Computed values

Formula & Symmetry & System & Method & Remark & Result \\
\hline
interstitial Ru atom in borosilicate glass with a B:Si ratio of 4:15 & - & charge +1, mean over cells & r2SCAN+rVV10 on r2SCAN geometries & not checked against measurements; the glass is a bond-switching model & activation barrier for moving 10 Å from the ground-state site 0.47 eV \\
Ge-Si bond breaking by HF(aq) in SiGe modeled as a GeH(GeH$_{3}$)(SiH$_{3}$)-SiH$_{3}$ cluster & - & 3 further explicit waters, etchant at 1 mol/L, direct path with no adduct & PBE0-D3(BJ)/SMD//B3LYP-D4 & this method missed its lab check; the change with temperature is unreliable; ωB97M-V's barriers for Ge and SiGe are far above those from measured etch rates & log10 k (Eyring, per bond, k in s⁻¹, 80 °C, 1 M etchant) -14.9 \\
monoclinic HfO2 & P21/c & interstitial F next to interstitial H, net spin 1 μB at charge +1 and 0 μB at charge 0 & HSE & the host also self-traps holes; from an extrapolated curve; such barriers missed their lab check, and real ones can be far lower & ΔE$_{b}$ for hole capture, q = 0 (classical, from potential energy curves along the configuration coordinate) 0.04 eV; Marcus activation energy for hole capture by the defect in charge state 0 0.05 eV \\
gaseous IrOF2 & - & name: difluorooxoiridium & ωB97X-D3(BJ) & - & Ir–O distance 1.653 angstrom; distance between the central Ir atom and a coordinating F atom 1.849 angstrom; F–Ir–F valence angle 118 degrees; F–Ir–O angle 121 degrees \\
the reaction AlH3(N(CH3)3)* → AlH2(N(CH3)3)* + H* on Mo(110) precovered with 5.3 Br per nm² & - & 1.12 nm² cell & harmonic transition-state theory on optB88-vdW//rev-vdW-DF2 & the same calculation in rev-vdW-DF2 missed its lab check on clean surfaces' barriers; the layer rearranges into a higher form than its reference, and a lower one may exist; may be too fast, as any rise to the separated fragments isn't counted & log10 of the reactive sticking probability at 300 °C, assuming no blocking by the layer 0.0 \\
splitting of chemisorbed SiF$_{2}$ into adsorbed SiF and a fluorine adatom on Si-terminated NiSi$_{2}$(111) & - & - & harmonic transition-state theory on rev-vdW-DF2 & this method missed its lab check on barriers & log10 k$_{f}$(200 °C) in s⁻¹ 6.0; log10 k$_{f}$(300 °C) in s⁻¹ 7.2; log10 k$_{f}$(400 °C) in s⁻¹ 8.0; log10 of the backward rate constant in site⁻¹ s⁻¹ at 300 °C and unit coverages 6.6; log10 of the reactive sticking probability at 300 °C 0.0 \\
InGaZnO$_{4}$ in the amorphous phase & - & O atom (bonded to 2 In and 2 Ga; 3.28 Å from the defect) at an O vacancy (charge +2; the missing O was bonded to 1 In, 1 Ga and 2 Zn; nearest metals Zn at 1.9 Å, Ga at 2.1 Å, Zn at 2.5 Å, In at 3.0 Å and Ga at 3.1 Å) & r²SCAN & such values missed their lab check; a learned potential made the glass; the sign means little, as η is near 1 & oxygen-17 quadrupolar coupling C_Q -3.22 MHz; EFG asymmetry parameter η 0.99 \\
adsorbate-free Ir(111) & - & surface Ir atom (bonded to 2 H and 9 Ir; level with the adsorbate-free surface's top heavy atom) beside reacted trisilylamine (split into H3NSi3 (on Ir) and 6 × H (on Ir)), coverage 0.98 per nm² & PBEsol ΔSCF on r2SCAN+rVV10 geometries & its lab check passed, but had no case like this; other products may be lower & E$_{B}$(Ir 4f7/2) (E$_{F}$ = 0, calibrated to one experimental line) 60.35 eV; XPS chemical shift of Ir 4f7/2 from the substrate component -0.45 eV \\
trigonal LiNbO$_{3}$ & - & molybdenum substituting for niobium & r²SCAN & - & shortest Mo–O separation, defect charge 0 1.79 angstrom; Mo off-site displacement, q = 0 0.06 angstrom; shortest Mo–O separation, defect charge -1 1.91 angstrom; Mo off-site displacement, q = -1 0.09 angstrom; shortest Mo–O separation, defect charge -2 2.01 angstrom; Mo off-site displacement, q = -2 0.14 angstrom \\
amorphous Si3N4 with 4.3 NH2 and 4.3 NH per nm² & - & etch step (*N)2(*NH)Si(NH2) + HF(g) + HF(g) → (*N)2SiF(NH2)···*NH2 + HF(g) (HF adding across the Si-N back bond (to *NH), with a second HF as the proton's relay), at the Si that starts bonded to N at 1.71, N at 1.71, N at 1.81 and N at 1.85 Å, 1.16 nm² cell & r2SCAN+rVV10 & one patch of a glass that a learned potential made; one site of one small amorphous model; the saddle covers only a later part of the step; the surface is metastable, as it has a lower form & computed thin-slab bandgap (transition state, surface states included) 4.01 eV \\
AlN & - & gold substituting for aluminum, charge +1, 3 unpaired electrons, no free-carrier scattering, 1e20 defects/cm³ & HSE06 (partly with r2SCAN force constants) + T-matrix and Boltzmann transport & the same calculation in r2SCAN missed its lab check on dopants that give free carriers; the defect's scattering is probably a little low; leaves out scattering by the defect's spin or reorientation; from a small supercell, whose images affect the defect strongly & lattice thermal conductivity perpendicular to the c axis at 300 K 111 W/m·K; lattice thermal conductivity along the c axis at 300 K 120 W/m·K \\
indium gallium oxide (amorphous, 1 In per 1 Ga) & - & O atom (bonded to 1 In and 2 Ga; 3.74 Å from the defect) at an O vacancy (charge +2; the missing O was bonded to 4 In; nearest metals In at 2.1 Å, In at 2.2 Å, In at 2.5 Å, In at 2.7 Å and Ga at 3.7 Å) & r²SCAN & not checked against measurements; a learned potential made the glass; without the cell's charged background, about 0.2 eV higher per unit of positive charge; with the core hole its sign may differ & initial-state oxygen 1s core-electron binding energy minus its mean value in the film without defects -0.33 eV; defect-induced initial-state shift in the O 1s binding energy of the same atom -0.58 eV \\
extra Na atom in OSG (SiCOH) with a CH3:Si ratio of 1:3 & - & mean over cells' lowest sites & HSE06 on r2SCAN geometries & not checked against measurements; the glass is a bond-switching model & ε(0/+) − E$_{v}$ 6.24 eV \\
clean tungsten (110) surface & - & reaction Mo(NtBu)2(NMe2)2 → Mo(NtBu)2(NMe2)* + NMe2* (Mo(NtBu)2(NMe2)2 = bis(tert-butylimido)bis(dimethylamido)molybdenum) at a full inhibitor layer of acetylacetone (enol) (bound by Hacac → C5H7O2* + ½ H2; 2.7 per nm²), less one molecule per cell,, 1.48 nm² cell, gas at 10 Pa & transition-state theory on r2SCAN+rVV10 & not checked against measurements; a product has no bond to the surface, and might desorb; its electronic state is in doubt; with estimated vibrations & decadic logarithm of the reverse reaction rate constant, k in s⁻¹, at 250 °C 6.9 \\
Si(110) terminated with 1 ML H (one per top Si atom) and carrying an extra 4.8 H/nm² & - & reaction 1/2 H2(g) → H(surface), 1.25 nm² cell & r2SCAN+rVV10 & this method missed its lab check on metals; a rebuilt layer, which a real surface needn't reach & cumulative average reaction energy up to this coverage, starting from zero 0.07 eV; ΔE$_{r}$ averaged over the coverage interval starting at 3.2 nm⁻² and ending at this coverage 0.03 eV \\
indium zinc oxide (amorphous, 1 In per 1 Zn) & - & O atom (bonded to 3 In and 1 Zn; 2.68 Å from the defect) at interstitial H (charge -1; as a hydroxyl; nearest metals In at 2.6 Å, In at 2.6 Å, Zn at 2.7 Å, In at 2.7 Å and Zn at 2.7 Å) & r²SCAN & such values missed their lab check; a learned potential made the glass; the structure isn't a minimum in HSE06; it may ionize in a larger cell; metals trap two of the electrons, and in HSE06 such forms are almost never as stable as charge +1; includes a lasting rearrangement of the glass & oxygen-17 quadrupolar coupling C_Q -2.41 MHz; EFG asymmetry parameter η 0.67 \\
the gas-phase dissociation Ir(hfac)(C2H4)2 → Ir(C2H4)2 + hfac & - & hfac: hexafluoroacetylacetonato & B2GP-PLYP-D3(BJ)//ωB97X-D3(BJ) & not checked against measurements & bond dissociation energy at 0 K 4.40 eV \\
Ge-O bond breaking by H$_{3}$PO$_{4}$(aq) in GeO$_{2}$ modeled as a GeCl(OH)$_{2}$-OGeH$_{3}$ cluster & - & 3 further explicit waters, etchant at 1 mol/L, associative path & ωB97M-V/SMD//B3LYP-D4 & this method missed its lab check; rough, as its top isn't a saddle & Gibbs energy of activation at 25 °C taken as the largest increase from the reactants or any preceding minimum 42.5 kJ mol⁻¹; log10 k (Eyring, per bond, k in s⁻¹, 25 °C, 1 M etchant) 5.3; log10 k$_{Eyring}$ (second order, per bond, k in L mol⁻¹ s⁻¹, dilute limit, 25 °C) 5.3 \\
reaction Sc(Me-amd)* → Sc(CH3NC(CH3)NCH2)* + H* on Sc/Si-terminated ScSi(010) (axes c < a < b) & - & Me-amd: N,N'-dimethylacetamidinate & optB88-vdW//rev-vdW-DF2 & this method puts whole depositions too far uphill; the program warned about an electronic state & energy of reaction with all species adsorbed separately 0.07 eV \\
clean ruthenium (0001) surface & - & reaction RuCp2 → C10H9Ru* + H* (by C-H scission; RuCp2 = bis(cyclopentadienyl)ruthenium) at a full inhibitor layer of ethanol (bound by EtOH → C2H5O* + ½ H2; 5.7 per nm²), 1.57 nm² cell, gas at 10 Pa & transition-state theory on optB88-vdW//r2SCAN+rVV10 & not checked against measurements; an unconfirmed saddle; the inhibitors move aside, over an unknown barrier; with estimated vibrations & decadic logarithm of the reverse reaction rate constant, k in s⁻¹, at 250 °C 7.9; log10 of the fraction of impinging molecules that react at 250 °C -11.2 \\
the Σ75 (7-51)[11-2] symmetric tilt grain boundary in CsCl-type IrAl & - & - & r2SCAN + Landauer transport & this method missed its lab check on pure metals' clean boundaries; may not be converged & resistance-area product 7.16 fΩ m²; ⟨R⟩, average electron reflection probability 69.0 %; specific Landauer conductance (per unit area) 0.09631 ×10¹⁵ S/m² \\
pseudomorphic Pt/TaC(100) with a clean substrate surface & - & - & RPBE & the same calculation in r2SCAN+rVV10 missed its lab check on wetting & ΔE per atom for adding monolayer 1 from unstrained bulk metal (< 0 for wetting) 0.41 eV; energy cost per atom of growing monolayer 2 from strain-free bulk metal 0.06 eV; energy cost per atom of growing monolayer 3 from strain-free bulk metal 0.17 eV; change in surface energy on adding the first monolayer, relative to the bulk metal 0.66 J/m²; adsorption energy per atom of the first monolayer, free-atom reference (positive = exothermic) 4.42 eV \\
bare wurtzite ZnO(10-10) surface & - & N atom (in C4H12HfN2; bonded to 2 C and Hf, and to Zn of the surface; one of 2 alike) of the adsorbed product of the step Hf(NMe2)3* → Hf(NMe2)2* + NMe2* (earlier: Hf(NMe2)4 dissociates at its bond to NMe2), coverage 0.75 per nm² & HSE06 ΔSCF on r2SCAN+rVV10 geometries & not checked against measurements; the product may have lower forms & core-level shift (CLS) of N 1s referenced to the N atom with 2 C and one Hf as nearest neighbors in an isolated Hf(NMe2)4 molecule 0.42 eV \\
decomposition SiF$_{3}$I* → SiF$_{3}$* + I* over Ni-terminated δ-Ni$_{2}$Si(100), indexed with b < a < c & - & - & harmonic transition-state theory on optB88-vdW//rev-vdW-DF2 & the same calculation in rev-vdW-DF2 missed its lab check on barriers; DFT didn't follow the whole path & log10 k$_{f}$(200 °C) in s⁻¹ 8.8; log10 k$_{f}$(300 °C) in s⁻¹ 9.4; log10 k$_{f}$(400 °C) in s⁻¹ 9.8; log10 of the backward rate constant in site⁻¹ s⁻¹ at 300 °C and unit coverages -3.4; log10 of the reactive sticking probability at 300 °C -0.3 \\
the transition state of the gas-phase addition WOF4 + SiH4 → WH(SiH3O)F4 & - & singlet path & ωB97X-D3(BJ) & - & abs(ν$_{imag}$) 349 cm-1; W–Si bond length (additional bond between the reactants) 2.88 angstrom; Mayer bond order of the additional W–Si bond between the two reactants 0.25; q$_{Hirshfeld}$ (first reactant fragment) -0.08 e \\
the second transition state in the aqueous cleavage of the Si-Si bond of SiH(OH)2-SiH3 (a cluster model of silicon) by F⁻ & - & 3 further explicit waters, etchant at 1 mol/L, associative path; at this point: Si-Si breaks and H transfer & ωB97M-V/SMD//B3LYP-D4 & - & Si-Si Wiberg bond order (bond to the leaving group) 0.17; IAO partial charge of the central Si 1.69 e; leaving Si atom charge (IAO) -0.30 e \\
isolated neutral Be–Sc atom pair & - & lowest electronic state found, relative to the separate atoms & scalar-relativistic LDA & not checked against measurements & V(r = 2.2 Å) -0.975 eV \\
wurtzite AlN with Ga on 4.17% of the cation sites and Lu on 4.17% of the cation sites & - & stress-free, one quasi-random Al44Ga2Lu2N48 cell & DFT-LDA & - & static k value perpendicular to the c-axis at fixed strain 8.36; static dielectric constant along c at fixed strain 9.90 \\
AlCl3 adsorbed on bare MgO(100) & - & coverage 0.71 per nm², intact & ωB97M-V//r2SCAN+rVV10 & not checked against measurements & E$_{ads}$ (vs. ½ Al$_{2}$Cl$_{6}$) -2.23 eV \\
zincblende AlP & #216 & hydrogen substituting for phosphorus & HSE & a charge may not be stable; a further charge may be stable & minimum stable charge state -1 e \\
*Co(CH$_{2}$CHCH$_{2}$)(CO)$_{3}$ → *Co(CH$_{2}$CHCH$_{2}$)(CO)$_{2}$ + *CO on the Si-terminated (111) facet of CoSi$_{2}$ & - & - & optB88-vdW//rev-vdW-DF2 & the same calculation in rev-vdW-DF2 missed its lab check & TS energy vs. gas-phase reactant -0.26 eV \\
V_O + N near the interface of a-HfO$_{2}$ on a-InGa$_{3}$Zn$_{2}$O$_{8}$ & - & 2.5 Å into the amorphous InGa3Zn2O8 from interface 1 & HISS & one site in one model; a metastable level in HSE06; the glass itself may hold the carrier; includes a wider rearrangement of the stack; its depth differs with its charge; the same calculation in HSE06 missed its lab check & defect level (+4/+3) above E$_{V}$ of a-InGa$_{3}$Zn$_{2}$O$_{8}$ 2.96 eV \\